reaction Al(CH3)(Cp)* → Al(CH3)* + (Cp)* on Al/Ru-terminated RuAl(110) by rev-vdW-DF2 (remark: this method missed its lab check; an adsorbate's ring lies on the surface, and has nearly left its metal) => transition-state energy relative to the adsorbed reactant 0.11 eV
reaction Sc(acac)3* → Sc(CH3C(O)CHC(CH2)O)(acac)2* + H* on Al/Sc-terminated Al3Sc(111) precovered with 10.3 Sc per nm², 2.03 nm² cell, acac: acetylacetonate by rev-vdW-DF2 (remark: this method missed its lab check on clean surfaces' barriers; the surface itself rearranges; it may split as it lands) => transition-state energy relative to the adsorbed reactant 0.60 eV
reaction HI* → H* + I* on Ir(111) precovered with 3.1 acac per nm², 1.61 nm² cell, acac: acetylacetonate by rev-vdW-DF2 (remark: this method missed its lab check on clean surfaces' barriers; the layer has a lower arrangement that the search missed; the barrier may be far too high, as the path may not begin at the reactant's lowest pose; the layer rearranges into a higher form than its reference, and a lower one may exist; the search may have missed a lower arrangement of the layer; the saddle is mainly another motion than the bond's breaking) => transition-state energy relative to the adsorbed reactant 0.58 eV, TS energy vs. gas-phase reactant 0.34 eV
the reaction CCHCHCHC* → CHCHC* + CHC* on Al/Cu-terminated θ-CuAl2(101) by RPBE//rev-vdW-DF2 (remark: the barrier may be too low, as DFT didn't follow the whole path) => transition-state energy relative to the adsorbed reactant 1.21 eV